Compound & Symmetry & System & Method & Result \\
\hline
IrSF & P3m1 & under an applied pressure of 6 GPa & r2SCAN+D3(BJ) & lowest zone-centre optic mode frequency (negative when imaginary) 279.8 cm-1 \\
CsClF$_{6}$ & R-3 & - & PBE0-1/3 & lowest zone-centre optic mode frequency (negative when imaginary) -72.90 cm-1 \\
rhenium aluminum germanide (ReAlGe) & P4/nmm & - & r²SCAN & lowest zone-centre optic mode frequency (negative when imaginary) 126.0 cm-1; orientation-averaged phonon thermal conductivity at 300 K 18.21 W/m-K; in-plane (⊥ c) lattice thermal conductivity at 300 K 20.60 W/m-K; c-axis κ$_{lat}$ at 300 K 13.44 W/m-K; isotopically pure lattice thermal conductivity κ$_{pure}$ at 300 K, averaged over x, y and z 18.93 W/m-K \\
RuNi$_{2}$Ag intermetallic & R-3m & - & HSE & lowest zone-centre optic mode frequency (negative when imaginary) 66.74 cm-1 \\
magnesium scandium oxide (Mg$_{2}$Sc$_{6}$O) & Fm-3m & - & GGA-PBEsol & lowest zone-centre optic mode frequency (negative when imaginary) 60.63 cm-1; λ$_{e}$-ph 0.401; mean free path l$_{e}$ of conduction electrons at 300 K 3.336 nm \\
InAlP2 & P-4m2 & +2% biaxial strain in the (001) plane & GGA-PBEsol & lowest zone-centre optic mode frequency (negative when imaginary) 99.51 cm-1; orientation-averaged phonon thermal conductivity at 300 K 33.48 W/m-K; in-plane (⊥ c) lattice thermal conductivity at 300 K 37.65 W/m-K; c-axis κ$_{lat}$ at 300 K 25.15 W/m-K; isotopically pure lattice thermal conductivity κ$_{pure}$ at 300 K, averaged over x, y and z 33.56 W/m-K \\
Ti2ZrMo2 & R-3m & - & GGA-PBEsol & lowest zone-centre optic mode frequency (negative when imaginary) 134.6 cm-1; phonon-limited in-plane resistivity ρ$_{ab}$ at 300 K 70.08 uOhm cm; e-ph resistivity at 300 K (I ∥ c) 38.16 uOhm cm; λ$_{e}$-ph 0.971; mean free path l$_{e}$ of conduction electrons at 300 K 1.861 nm \\
BaB$_{2}$SiTe$_{6}$ & P1 & same cell size and shape as BaB$_{2}$SiSe$_{6}$ & GGA-PBEsol & lowest zone-centre optic mode frequency (negative when imaginary) 58.28 cm-1 \\
Hf$_{4}$InAl intermetallic & P-6m2 & - & PET-OMat-S (machine-learned potential) & lowest zone-centre optic mode frequency (negative when imaginary) 48.28 cm-1 \\
magnesium mercury beryllium sulfide (MgHgBeS$_{3}$) & Imm2 & under biaxial strain of -3% in the (001) plane & r²SCAN & lowest zone-centre optic mode frequency (negative when imaginary) 26.19 cm-1 \\
HfCu intermetallic & P4/nmm & - & HSE & lowest zone-centre optic mode frequency (negative when imaginary) 123.6 cm-1 \\
CoPt$_{3}$Al$_{4}$ intermetallic & R3 & under an applied pressure of 3 GPa & GGA-PBEsol & lowest zone-centre optic mode frequency (negative when imaginary) 101.2 cm-1 \\
TlHI$_{2}$ & C2/c & - & rVV10 & lowest zone-centre optic mode frequency (negative when imaginary) -38.67 cm-1 \\
LaAgCdSb2 & P3m1 & - & GGA-PBEsol & lowest zone-centre optic mode frequency (negative when imaginary) 42.26 cm-1 \\
Ag2HgBr2I2 & P1 & - & AM05 & lowest zone-centre optic mode frequency (negative when imaginary) 25.49 cm-1 \\
RuRhPtAl$_{3}$ intermetallic & Amm2 & under biaxial strain of +1.5% in the (001) plane & GGA-PBEsol & lowest zone-centre optic mode frequency (negative when imaginary) 107.7 cm-1 \\